Calculated properties

formula; symmetry; system; method; remark; result
(10-10) anti-CdI2-type Ti2O surface; -; 10.3 Å film; PBE; -; "average nearest-neighbor distance 2.080 angstrom; distance between the top and bottom atomic planes of the slab 9.016 angstrom; shortest interatomic distance d_min 2.001 angstrom"
SnPt2Se6; C2/m; sheet, 1 layer; PBE+D3(BJ); -; "average nearest-neighbor distance 2.538 angstrom; geometric thickness (center to center of the outermost atoms) 3.055 angstrom; a 3.749 angstrom; b 19.36 angstrom"
(11-20) HfNbW2C3 surface; R3m; 7.9 Å film; PBE; -; "average nearest-neighbor distance 2.091 angstrom; distance between the top and bottom atomic planes of the slab 6.420 angstrom; shortest interatomic distance d_min 2.006 angstrom"
(11-20) AgCoNiAl3 surface; P3m1; 8.4 Å film; PBE; -; "average nearest-neighbor distance 2.483 angstrom; distance between the top and bottom atomic planes of the slab 6.932 angstrom; shortest interatomic distance d_min 2.386 angstrom"
(1 0 0) NiCuAl2 surface; Imm2; 5.5 Å film; PBEsol; -; "average nearest-neighbor distance 2.376 angstrom; distance between the top and bottom atomic planes of the slab 4.371 angstrom; shortest interatomic distance d_min 2.353 angstrom"
(1 1 0) cubic BP surface; -; 4.8 Å film; PBE; -; "average nearest-neighbor distance 1.929 angstrom; distance between the top and bottom atomic planes of the slab 3.542 angstrom; shortest interatomic distance d_min 1.921 angstrom"
(1 1 0) CsCl-type IrGa surface; -; 4.3 Å film; PBE; -; "average nearest-neighbor distance 2.657 angstrom; distance between the top and bottom atomic planes of the slab 2.380 angstrom; shortest interatomic distance d_min 2.657 angstrom"
HgCdS2; P63mc; (10-10) surface, 3.6 Å film; PBEsol; -; "average nearest-neighbor distance 2.449 angstrom; distance between the top and bottom atomic planes of the slab 2.391 angstrom; shortest interatomic distance d_min 2.447 angstrom"
(0 1 0) Zn4S2SeTe surface; Cm; 6.1 Å film; PBE; -; "average nearest-neighbor distance 2.365 angstrom; distance between the top and bottom atomic planes of the slab 4.711 angstrom; shortest interatomic distance d_min 2.279 angstrom"
(1 0 0) γ-TiCu surface; -; 4.7 Å film; PBE; -; "average nearest-neighbor distance 2.586 angstrom; distance between the top and bottom atomic planes of the slab 2.981 angstrom; shortest interatomic distance d_min 2.548 angstrom"
(0 0 1) orthorhombic perovskite LaInO3 surface; -; 11.5 Å film; PBE; -; "average nearest-neighbor distance 2.213 angstrom; distance between the top and bottom atomic planes of the slab 10.34 angstrom; shortest interatomic distance d_min 2.136 angstrom"
(0 1 0) CdBiS2Br surface; C2/m; 8.0 Å film; r2SCAN; -; "average nearest-neighbor distance 2.610 angstrom; distance between the top and bottom atomic planes of the slab 6.628 angstrom; shortest interatomic distance d_min 2.549 angstrom"
(11-20) V2CSi surface; R-3m; 5.7 Å film; r2SCAN; -; "average nearest-neighbor distance 2.092 angstrom; distance between the top and bottom atomic planes of the slab 4.485 angstrom; shortest interatomic distance d_min 1.955 angstrom"
SnIn; C2/m; (010) surface, 8.4 Å film; PBEsol; -; "average nearest-neighbor distance 3.205 angstrom; distance between the top and bottom atomic planes of the slab 6.590 angstrom; shortest interatomic distance d_min 3.135 angstrom"
(10-10) MgYAg surface; P-62m; 6.5 Å film; r2SCAN; -; "average nearest-neighbor distance 2.889 angstrom; distance between the top and bottom atomic planes of the slab 5.021 angstrom; shortest interatomic distance d_min 2.779 angstrom"
(0 1 0) Ag3O4 surface; P2_1/c; 9.3 Å film; PBE; -; "average nearest-neighbor distance 2.030 angstrom; distance between the top and bottom atomic planes of the slab 7.964 angstrom; shortest interatomic distance d_min 1.996 angstrom"
(11-20) PdNi surface; R-3m; 8.1 Å film; PBE; -; "average nearest-neighbor distance 2.522 angstrom; distance between the top and bottom atomic planes of the slab 6.816 angstrom; shortest interatomic distance d_min 2.425 angstrom"
rhombohedral GeSe; R3m; (11-20) surface, 3.9 Å film; PBEsol; -; "average nearest-neighbor distance 2.570 angstrom; distance between the top and bottom atomic planes of the slab 1.638 angstrom; shortest interatomic distance d_min 2.570 angstrom"
(0 0 1) epsilon-FeSi surface; -; 20.0 Å film; r2SCAN; doubtful; "average nearest-neighbor distance 2.262 angstrom; distance between the top and bottom atomic planes of the slab 18.39 angstrom; shortest interatomic distance d_min 2.251 angstrom"
(1 0 0) GeSi2C2Sn surface; Imm2; 6.2 Å film; PBEsol; -; "average nearest-neighbor distance 1.991 angstrom; distance between the top and bottom atomic planes of the slab 5.117 angstrom; shortest interatomic distance d_min 1.770 angstrom"
HfTiO4; Pmn21; (100) surface, 3.9 Å film; PBEsol; -; "average nearest-neighbor distance 1.834 angstrom; distance between the top and bottom atomic planes of the slab 2.442 angstrom; shortest interatomic distance d_min 1.805 angstrom"
Fe3NiB2; Fmm2; (110) surface, 7.2 Å film; PBEsol; -; "average nearest-neighbor distance 2.029 angstrom; distance between the top and bottom atomic planes of the slab 6.369 angstrom; shortest interatomic distance d_min 1.904 angstrom"
permingeatite (Cu3SbSe4); -; (1 0 0)-oriented surface, 5.7 Å film; PBE; -; "average nearest-neighbor distance 2.377 angstrom; distance between the top and bottom atomic planes of the slab 5.665 angstrom; shortest interatomic distance d_min 2.324 angstrom"
(0 1 0) LiTaO3 surface; Cmcm; 7.5 Å film; PBEsol; -; "average nearest-neighbor distance 1.857 angstrom; distance between the top and bottom atomic planes of the slab 6.036 angstrom; shortest interatomic distance d_min 1.778 angstrom"